Computed values

Calculations on the aqueous cleavage of the Si-Si bond of SiH3-SiH3 (a cluster model of silicon) by F⁻ (1 further explicit water, etchant at 1 mol/L, associative path) with LC-ωPBE-D3(BJ)/SMD//B3LYP-D4 (remark: this method missed its lab check; no saddle was found, so a constrained structure stands in for it; with so few waters the separated reactants lie too high, so the etchant seems too reactive) yield a Gibbs free energy of TS3 (Si-O bond formation) relative to the separated reactants at 25 °C of 72.3 kJ/mol.